a collision-limit estimate on PBE0-D3(BJ) gives the gas-phase reaction MoF5(OEt) → MoF5 + OEt (remark: not checked against measurements) a common logarithm of an upper bound on the high-pressure-limit rate constant in s⁻¹ at 200 °C of -7.7, a common logarithm of an upper bound on the high-pressure-limit rate constant in s⁻¹ at 300 °C of -2.8 and a common logarithm of an upper bound on the high-pressure-limit rate constant in s⁻¹ at 400 °C of 0.6.

a collision-limit estimate on ωB97M-V//PBE0-D3(BJ) gives the gas-phase reaction AlHBr2 → AlHBr + Br (remark: not checked against measurements) a common logarithm of an upper bound on the high-pressure-limit rate constant in s⁻¹ at 200 °C of -29.4, a common logarithm of an upper bound on the high-pressure-limit rate constant in s⁻¹ at 300 °C of -21.4 and a common logarithm of an upper bound on the high-pressure-limit rate constant in s⁻¹ at 400 °C of -15.7.

a collision-limit estimate on CCSD(T)//PBE0-D3(BJ) predicts that the gas-phase reaction AlMe2Cl(CO) → AlMe2Cl + CO (remark: not checked against measurements; at the collision or kT/h limit) has a common logarithm of an upper bound on the high-pressure-limit rate constant in s⁻¹ at 200 °C of 13.0.

a collision-limit estimate on PBE0-D3(BJ) predicts that the gas-phase reaction AsCl2(OH) → AsCl2 + OH (remark: not checked against measurements) has a common logarithm of an upper bound on the high-pressure-limit rate constant in s⁻¹ at 200 °C of -20.1, a common logarithm of an upper bound on the high-pressure-limit rate constant in s⁻¹ at 300 °C of -13.5 and a common logarithm of an upper bound on the high-pressure-limit rate constant in s⁻¹ at 400 °C of -8.9.

a collision-limit estimate on r2SCAN-D4//PBE0-D3(BJ) gives the gas-phase reaction TiCp2(NMe2)2 → TiCp2(NMe2) + NMe2 (remark: not checked against measurements) a common logarithm of an upper bound on the high-pressure-limit rate constant in s⁻¹ at 200 °C of 0.6, a common logarithm of an upper bound on the high-pressure-limit rate constant in s⁻¹ at 300 °C of 4.0 and a common logarithm of an upper bound on the high-pressure-limit rate constant in s⁻¹ at 400 °C of 6.3.

a collision-limit estimate on ωB97M-V//PBE0-D3(BJ) predicts that the gas-phase reaction PMe2(SH) → PMe2 + SH (remark: not checked against measurements) has a common logarithm of an upper bound on the high-pressure-limit rate constant in s⁻¹ at 200 °C of -14.9, a common logarithm of an upper bound on the high-pressure-limit rate constant in s⁻¹ at 300 °C of -9.2 and a common logarithm of an upper bound on the high-pressure-limit rate constant in s⁻¹ at 400 °C of -5.2.

a collision-limit estimate on ωB97M-V//PBE0-D3(BJ) predicts that the gas-phase reaction As(SiMe3)3 → As(SiMe3)2 + SiMe3 (remark: not checked against measurements) has a common logarithm of an upper bound on the high-pressure-limit rate constant in s⁻¹ at 200 °C of -13.2, a common logarithm of an upper bound on the high-pressure-limit rate constant in s⁻¹ at 300 °C of -7.3 and a common logarithm of an upper bound on the high-pressure-limit rate constant in s⁻¹ at 400 °C of -3.2.

a collision-limit estimate on ωB97M-V//PBE0-D3(BJ) predicts that the gas-phase reaction InMe2(NSi2H6) → InMe2 + NSi2H6 (NSi2H6: disilylamido) (remark: not checked against measurements) has a common logarithm of an upper bound on the high-pressure-limit rate constant in s⁻¹ at 200 °C of -20.0, a common logarithm of an upper bound on the high-pressure-limit rate constant in s⁻¹ at 300 °C of -13.0 and a common logarithm of an upper bound on the high-pressure-limit rate constant in s⁻¹ at 400 °C of -8.1.

a collision-limit estimate on CCSD(T)//PBE0-D3(BJ) gives the gas-phase reaction SbH2(NCO) → SbH2 + NCO (remark: not checked against measurements) a common logarithm of an upper bound on the high-pressure-limit rate constant in s⁻¹ at 200 °C of -16.3, a common logarithm of an upper bound on the high-pressure-limit rate constant in s⁻¹ at 300 °C of -10.3 and a common logarithm of an upper bound on the high-pressure-limit rate constant in s⁻¹ at 400 °C of -6.2.

a collision-limit estimate on CCSD(T)//PBE0-D3(BJ) gives the gas-phase reaction AsH2Br → AsH2 + Br (remark: not checked against measurements) a common logarithm of an upper bound on the high-pressure-limit rate constant in s⁻¹ at 200 °C of -11.4, a common logarithm of an upper bound on the high-pressure-limit rate constant in s⁻¹ at 300 °C of -6.7 and a common logarithm of an upper bound on the high-pressure-limit rate constant in s⁻¹ at 400 °C of -3.3.

a collision-limit estimate on r2SCAN-D4//PBE0-D3(BJ) predicts that the gas-phase reaction [In(OH)3]2 → 2 In(OH)3 (remark: not checked against measurements) has a common logarithm of an upper bound on the high-pressure-limit rate constant in s⁻¹ at 200 °C of -4.7, a common logarithm of an upper bound on the high-pressure-limit rate constant in s⁻¹ at 300 °C of -0.7 and a common logarithm of an upper bound on the high-pressure-limit rate constant in s⁻¹ at 400 °C of 2.0.

a collision-limit estimate on ωB97M-V//PBE0-D3(BJ) gives the gas-phase reaction MoBr5 → MoBr4 + Br (remark: not checked against measurements; unsure, as CCSD(T) disagrees) a common logarithm of an upper bound on the high-pressure-limit rate constant in s⁻¹ at 200 °C of 5.8, a common logarithm of an upper bound on the high-pressure-limit rate constant in s⁻¹ at 300 °C of 7.5 and a common logarithm of an upper bound on the high-pressure-limit rate constant in s⁻¹ at 400 °C of 8.7.

a collision-limit estimate on PBE0-D3(BJ) predicts that the gas-phase reaction Nb(NtBu)Me3 → Nb(NtBu)Me2 + Me (remark: not checked against measurements) has a common logarithm of an upper bound on the high-pressure-limit rate constant in s⁻¹ at 200 °C of -14.4, a common logarithm of an upper bound on the high-pressure-limit rate constant in s⁻¹ at 300 °C of -8.6 and a common logarithm of an upper bound on the high-pressure-limit rate constant in s⁻¹ at 400 °C of -4.6.

a collision-limit estimate on PBE0-D3(BJ) gives the gas-phase reaction RuF → Ru + F (remark: not checked against measurements; spin-orbit coupling is treated only roughly) a common logarithm of an upper bound on the high-pressure-limit rate constant in s⁻¹ at 200 °C of -28.0, a common logarithm of an upper bound on the high-pressure-limit rate constant in s⁻¹ at 300 °C of -20.4 and a common logarithm of an upper bound on the high-pressure-limit rate constant in s⁻¹ at 400 °C of -15.1.

a collision-limit estimate on ωB97M-V//PBE0-D3(BJ) predicts that the gas-phase reaction Ir(C5Me5)(C2H4)2 → Ir(C5Me5)(C2H4) + C2H4 (remark: not checked against measurements) has a common logarithm of an upper bound on the high-pressure-limit rate constant in s⁻¹ at 200 °C of -2.9, a common logarithm of an upper bound on the high-pressure-limit rate constant in s⁻¹ at 300 °C of 0.9 and a common logarithm of an upper bound on the high-pressure-limit rate constant in s⁻¹ at 400 °C of 3.5.

a collision-limit estimate on r2SCAN-D4//PBE0-D3(BJ) gives the gas-phase reaction MgCl(OSiMe3) → MgCl + OSiMe3 (remark: not checked against measurements) a common logarithm of an upper bound on the high-pressure-limit rate constant in s⁻¹ at 200 °C of -31.3, a common logarithm of an upper bound on the high-pressure-limit rate constant in s⁻¹ at 300 °C of -22.6 and a common logarithm of an upper bound on the high-pressure-limit rate constant in s⁻¹ at 400 °C of -16.5.

a collision-limit estimate on ωB97M-V//PBE0-D3(BJ) gives the gas-phase reaction Ag(hfac)(CNMe) → Ag(hfac) + CNMe (CNMe: methyl isocyanide, hfac: hexafluoroacetylacetonato) (remark: not checked against measurements) a common logarithm of an upper bound on the high-pressure-limit rate constant in s⁻¹ at 200 °C of 2.3, a common logarithm of an upper bound on the high-pressure-limit rate constant in s⁻¹ at 300 °C of 4.9 and a common logarithm of an upper bound on the high-pressure-limit rate constant in s⁻¹ at 400 °C of 6.7.

a collision-limit estimate on CCSD(T)//PBE0-D3(BJ) predicts that the gas-phase reaction RuCl → Ru + Cl (remark: not checked against measurements; spin-orbit coupling is treated only roughly; the program warned about an electronic state) has a common logarithm of an upper bound on the high-pressure-limit rate constant in s⁻¹ at 200 °C of -21.7, a common logarithm of an upper bound on the high-pressure-limit rate constant in s⁻¹ at 300 °C of -15.3 and a common logarithm of an upper bound on the high-pressure-limit rate constant in s⁻¹ at 400 °C of -10.8.

a collision-limit estimate on CCSD(T)//PBE0-D3(BJ) gives the gas-phase reaction Ge(iPr)Cl3 → GeCl3 + iPr (remark: not checked against measurements) a common logarithm of an upper bound on the high-pressure-limit rate constant in s⁻¹ at 200 °C of -15.5, a common logarithm of an upper bound on the high-pressure-limit rate constant in s⁻¹ at 300 °C of -9.3 and a common logarithm of an upper bound on the high-pressure-limit rate constant in s⁻¹ at 400 °C of -5.0.

a collision-limit estimate on PBE0-D3(BJ) predicts that the gas-phase reaction TiFCl3 → TiCl3 + F (remark: not checked against measurements) has a common logarithm of an upper bound on the high-pressure-limit rate constant in s⁻¹ at 200 °C of -39.8, a common logarithm of an upper bound on the high-pressure-limit rate constant in s⁻¹ at 300 °C of -29.9 and a common logarithm of an upper bound on the high-pressure-limit rate constant in s⁻¹ at 400 °C of -22.9.

a collision-limit estimate on ωB97M(2)//PBE0-D3(BJ) gives the gas-phase reaction TeF2 → TeF + F (remark: not checked against measurements; spin-orbit coupling is treated only roughly) a common logarithm of an upper bound on the high-pressure-limit rate constant in s⁻¹ at 200 °C of -23.3, a common logarithm of an upper bound on the high-pressure-limit rate constant in s⁻¹ at 300 °C of -16.4 and a common logarithm of an upper bound on the high-pressure-limit rate constant in s⁻¹ at 400 °C of -11.6.

a collision-limit estimate on r2SCAN-D4//PBE0-D3(BJ) predicts that the gas-phase reaction AlMe2Cl(OH2) → AlMe2Cl + H2O (remark: not checked against measurements) has a common logarithm of an upper bound on the high-pressure-limit rate constant in s⁻¹ at 200 °C of 7.8, a common logarithm of an upper bound on the high-pressure-limit rate constant in s⁻¹ at 300 °C of 9.3 and a common logarithm of an upper bound on the high-pressure-limit rate constant in s⁻¹ at 400 °C of 10.3.

a collision-limit estimate on PBE0-D3(BJ) gives the gas-phase reaction TaMeF4 → TaF4 + Me (remark: not checked against measurements) a common logarithm of an upper bound on the high-pressure-limit rate constant in s⁻¹ at 200 °C of -13.3, a common logarithm of an upper bound on the high-pressure-limit rate constant in s⁻¹ at 300 °C of -7.8 and a common logarithm of an upper bound on the high-pressure-limit rate constant in s⁻¹ at 400 °C of -4.0.

a collision-limit estimate on CCSD(T)//PBE0-D3(BJ) predicts that the gas-phase reaction In(iPrCp) → In + iPrCp (remark: not checked against measurements; spin-orbit coupling is treated only roughly) has a common logarithm of an upper bound on the high-pressure-limit rate constant in s⁻¹ at 200 °C of -16.9, a common logarithm of an upper bound on the high-pressure-limit rate constant in s⁻¹ at 300 °C of -11.0 and a common logarithm of an upper bound on the high-pressure-limit rate constant in s⁻¹ at 400 °C of -6.9.